Calculated properties

| compound | symmetry | case | functional | remark | result |
|---|---|---|---|---|---|
| bond scission in CCHCHC* to give CHCHC* and a carbon adatom on Ru(0001) with a pre-existing oxygen adlayer of 9.8 atoms per nm² | - | 1.02 nm² of surface per periodic cell | rev-vdW-DF2 | not checked against measurements | ΔEr (each adsorbed species calculated separately) 1.39 eV |
| α-cristobalite SiO₂(101) with 4.9 Q3 silanols (single Si-OH) per nm² | - | reaction O-Ru(C5H5)* + O3 → O-Ru(C5H5O3)* (oxidant's insertion; following O-H* + RuCp2 → O-Ru(C5H5)* + CpH; the grafted Ru is bonded to one O and one OH of the surface), cell cross-section 1.63 nm² parallel to the surface | r²SCAN+rVV10 | - | newly formed C-O bond length in the product (shorter of two) 1.44 Å; d(C–O) in the product (longer of the two new bonds) 1.45 Å |
| ZB indium monophosphide | - | Mg-Be pair (Mg_{In}–Be_{In}), most favourable atomic arrangement for each defect charge | HSE06 | the pair may not be bound | ε(0/-2) − E_VBM at ΔV/V = -1.5% (hydrostatic) 0.240 eV; ε(0/-2) − E_VBM at ΔV/V = +1.5% (hydrostatic) 0.349 eV; thermodynamic transition level 0/-2 above the valence band edge for -2% biaxial strain on (001), in the most stable defect orientation 0.226 eV; thermodynamic transition level 0/-2 above the valence band edge for +2% biaxial strain on (001), in the most stable defect orientation 0.263 eV; defect level E(0/-2) − Ev in the most stable orientation, uniaxially stressed along [110] to -1% strain 0.252 eV; defect level E(0/-2) − Ev in the most stable orientation, uniaxially stressed along [110] to +1% strain 0.287 eV |
| Co at the Σ9 (114)[11̄0] symmetric tilt grain boundary in fcc Rh | - | substitutional at Rh site, 0.82 solute atoms/nm² | PBEsol + Landauer transport | the same calculation in r2SCAN missed its lab check on pure metals' clean boundaries; what a magnetic solute adds depends strongly on the functional; may not be converged | excess specific resistance relative to the clean boundary 0.012 fΩ m²; ASR (area-specific resistance) 0.431 fΩ m²; mean reflection coefficient for electrons 50.4 %; G/A (Landauer) 1.169 ×10¹⁵ S/m² |
| fluorinated bixbyite Y2O3(111), with 9.3 F per nm² | - | etch step *YF3 + *O + HF(g) + H2O(g) → *YF3-F + *O-H + H2O(g) (HF splitting its H-F bond over YF3 and O, with H2O as the proton's relay), 1.94 nm² cell | transition-state theory on HSE06-D3(BJ)//r²SCAN+rVV10 | not checked against measurements; the products lie above the transition state; the surface has many forms, and lower ones may exist | decadic logarithm of the barrier-crossing rate constant in s⁻¹ from the adsorbed state at 25 °C -2.3; decadic logarithm of the barrier-crossing rate constant in s⁻¹ from the adsorbed state at 250 °C 4.0; decadic logarithm of the barrier-crossing rate constant in s⁻¹ from the adsorbed state at 600 °C 7.3 |
| the reaction AlCl3* → AlCl2* + Cl* on Al/Cu-terminated θ-CuAl2(101) | - | - | rev-vdW-DF2 | this method puts whole depositions too far uphill | ΔEr (each adsorbed species calculated separately) 0.02 eV |
| bare anatase TiO₂ (001) slab | - | etch step *TiCl3 + HCl(g) → *TiCl3-Cl + H (on 1 Cl) (HCl splitting its H-Cl bond; once the site has reacted with 3 HCl), simulation cell with a 1.28 nm² cross-section parallel to the surface | RPBE//r²SCAN+rVV10 | not checked against measurements; a barrierless path may exist; a higher saddle may lie on the way; other bonds change too; the product isn't quite the equation's; the saddle covers only a later part of the step; the saddle covers only part of the step; the surface is metastable, as it has a lower form | reverse barrier 0.52 eV |
| Ir(111) slab with a p(2×2) array of O adatoms in threefold fcc positions (¼ monolayer) | - | reacted MoOCl4 (split into Cl3MoO (on Ir and O) and Cl (on Ir)), adsorption density 0.98 nm⁻² | r²SCAN on r²SCAN+rVV10 geometries | other products may be lower | work function after adsorption 5.69 eV |
| amorphous Ga2O3 | - | O atom (neighbours Ga at 1.84 Å (which has 4 O), Ga at 1.87 Å (5 O), Ga at 2.06 Å (5 O)), defect-free, quenched sample 7, 1 eV broadening, energy scale calibrated to ZnO's measured peak | r²SCAN with a full core hole | such values missed their lab check; a learned potential made the glass | O K-edge XANES onset energy at σ = 0.25 Mb 532.57 eV; absorption-weighted mean photon energy ⟨E⟩ at the O K edge from 528 to 548 eV 538.82 eV; O K-edge XANES peak energy (peak 1 of 3) 534.2 eV; hν at the 2nd of 3 O K-edge absorption maxima 537.8 eV; O K-edge XANES peak position (peak 3 of 3) 539.1 eV |
| H/Si(001)-(2×1) | - | band of the bend of H bonded to two Si (mixed with the bend of SiH bonded to two Si; the higher in wavenumber of 2 such; one mode per cell) at the reacting site after the step H* + H* → H2(g) (with both atoms from the first of two neighbouring top atoms that aren't dimerised (SiH-H and SiH-H); each site atom also has an outer H), cell covering 2.4 square nanometres | r²SCAN+rVV10 | not checked against measurements; the product may have lower forms | out-of-plane IR intensity per cell 0.7 km/mol |
| amorphous ternary oxide containing indium and zinc in a mole ratio of 1 to 1 | - | O atom (bonded to 2 In and 2 Zn at 1.96 to 2.28 Å), quenched sample no. 7, free of defects | HSE06 on r²SCAN geometries | such values missed their lab check; a learned potential made the glass | ¹⁷O QCC (C_Q) 1.72 MHz |
| otherwise clean InN(101̄0) surface | - | reaction CH3* + H* → CH4(g) (recombinative desorption) at two top atoms that face each other across a trough (In-CH3 and N-H), cell cross-section 1.61 nm² parallel to the surface | r²SCAN+rVV10 | - | q_Bader of the reacting In atom at the TS 1.53 e; q_Bader of the reacting N atom at the TS -1.45 e; q_Bader of the reacting H atom at the TS 0.37 e; q_Bader of the reacting C atom at the TS -0.42 e |
| a-InGaZnO₄ (cooling rate 270 K/ps) | - | O atom (neighbours Ga at 1.85 Å (which has 4 O), Ga at 1.95 Å (5 O), Zn at 2.10 Å (4 O), In at 2.24 Å (5 O); 2.92 Å from the defect) at an O vacancy (charge +2; the missing O was bonded to 2 In and 1 Ga; nearest metals In at 2.6 Å, In at 2.6 Å, Zn at 2.8 Å, In at 2.9 Å and Ga at 3.1 Å), smeared by 1 eV, energy axis anchored to the peak position measured for ZnO | r²SCAN with a full core hole | not checked against measurements; a learned potential made the glass | maximum cross-section σ_max of the 1st of 3 O K-edge absorption peaks 1.53 Mb; maximum cross-section σ_max of O K-edge absorption peak 2 of 3 0.59 Mb; O K-edge XANES intensity at the top of peak 3 of 3 (as a cross section) 0.48 Mb |
| amorphous In-Ga-Zn-O (In:Ga:Zn = 1:1:4) | - | O atom (bonded to 1 In and 2 Zn; 3.81 Å from the defect) at interstitial H (charge -1; as H on metal; nearest metals Zn at 1.7 Å, In at 2.0 Å, Zn at 2.8 Å, In at 3.3 Å and Zn at 3.4 Å) | r2SCAN | such values missed their lab check; a learned potential made the glass; usually not the lowest form at this charge | ¹⁷O QCC (C_Q) 5.36 MHz; EFG asymmetry parameter η 0.55 |
| bare Ta(110) surface | - | C atom (bonded to H and 2 C, and to 2 Ta of the surface; one of 5 alike) of intact adsorbed aniline, adsorption density 0.81 nm⁻² | PBEsol ΔSCF on r²SCAN+rVV10 geometries | its lab check passed, but had no case like this | C 1s binding energy (referenced to the Fermi level, calibrated to one measured line) 285.25 eV |
| monoclinic ZrO2 | P21/c | Si on Zr's site next to Ta on Zr's site, charge -1, atom: Si with 3 O at 1.74 to 1.79 Å, part of the defect | r²SCAN ΔSCF | such values missed their lab check; the frozen core may make Si's shifts 10 to 20% too large | Si 2p core-level binding energy shift relative to substitutional Si on the Zr site in charge state 0 -3.13 eV; initial-state term of ΔEB(Si 2p) (reference: Si on the Zr site, defect charge 0) -2.48 eV; final-state contribution to the Si 2p core-level shift relative to Si on the Zr site in charge state 0 -0.65 eV |
| zero-bias junction of FE Hf₀.₅Zr₀.₅O₂(001) (Pca2_1) with O-terminated IrO₂(100) on both sides | - | 8 cation planes thick, ordered alloy, rutile IrO2 strained to fit the film, abrupt single-domain model, polarization counted from cubic fluorite, with 1/2 O added and 1/2 H added for each outermost cation at its top interface, polarized away from the top interface | RPBE on r²SCAN+rVV10 geometries | the same calculation in HSE06 missed its lab check | electron barrier Φe at the interface with negative bound polarization charge 3.41 eV; n-type Schottky barrier with polarisation pointing towards the interface 1.37 eV; hole injection barrier at the electrode from which the polarization points away 0.75 eV; hole injection barrier at the electrode to which the polarization points 2.79 eV |
| Ir solute atom at the Σ9 (114) symmetric tilt grain boundary about the [11̄0] axis in body-centred cubic Mo | - | 0.84 nm² per solute atom | RPBE | the same calculation in r2SCAN missed its lab check | minimum segregation energy over all sites, relative to a substitutional site in bulk Mo (negative if bound) -1.36 eV |
| bare Si₀.₅Ge₀.₅(100) in the p(2×2) buckled-dimer reconstruction | - | F atom (bonded to Si of the surface; one of 2 alike) of reacted F2 (split into 2 × F (on Si)), adsorption density 0.82 nm⁻² | r²SCAN+rVV10 | one random arrangement of the alloy; other products may be lower | d(F–Si_surf) 1.61 Å; height h above the top non-H atom of the adsorbate-free slab 1.1 Å |
| gaseous Te(OH)(OMe) | - | name: hydroxo(methoxo)tellurium | binary-encounter-Bethe (BEB) theory on G0W0 levels//ωB97X-D3(BJ) | not checked against measurements | total ionization cross section at an incident electron energy of 10 eV 0.475 Å²; total ionization cross section at an incident electron energy of 12 eV 1.13 Å²; total ionization cross section at an incident electron energy of 15 eV 2.45 Å²; total ionization cross section at an incident electron energy of 20 eV 4.94 Å²; total ionization cross section at an incident electron energy of 30 eV 8.47 Å²; total ionization cross section at an incident electron energy of 50 eV 11.3 Å² |
| monoclinic hafnium(IV) oxide | - | Sn-Si pair (Sn_{Hf}–Si_{Hf}), most favourable atomic arrangement for each defect charge | r2SCAN | not checked against measurements | trap level Et − Ev (+1/0) 0.16 eV; pressure coefficient of ε(+1/0) − EV -4 meV/GPa; ∂(E_CBM − ε(+1/0))/∂P 10 meV/GPa |
| amorphous Si₂N₂O with 1.7 × 10¹⁴ NH₂/cm², 3.4 × 10¹⁴ OH/cm² and 3.4 × 10¹⁴ NH/cm² | - | etch step (*NH)2(*O)SiF + HF(g) + HF(g) → (*NH)(*O)SiF2 + *NH2 + HF(g) (HF breaking the Si-N back bond, with a second HF as the proton's relay), Si center with initial d(Si–F) = 1.59 Å, d(Si–O) = 1.64 Å and d(Si–N) = 1.69, 1.71 Å, breaking the 1.71 Å bond, cell area 1.18 nm² | r²SCAN+rVV10 | a proton is already shared or passed in the adsorbed state; one patch of a glass that a learned potential made; one site of one small amorphous model; the surface is metastable, as it has a lower form | ZPE correction to the coadsorption energy of both molecules before reaction 0.11 eV |
| MgF2(110) | - | reaction Mg(dmae)2* → Mg vacancy + Mg(dmae)2(g) (dmae = 2-dimethylaminoethoxide) at a top Mg atom (originally bonded to 5 F), 1.58 nm² cell | ωB97M-V//r²SCAN+rVV10 | not checked against measurements; a state may be metastable | E_des of the etch product 6.37 eV |
| columbium carbide | Fm3̄m | interstitial O (Oᵢ), ground-state site, kick-out geometry with O on the C site, O neighbors: 6 Nb and 1 C, matrix C shifted off-lattice | r2SCAN | - | net Bader charge of oxygen -1.37 e; Bader atomic volume of oxygen 10.7 Å3 |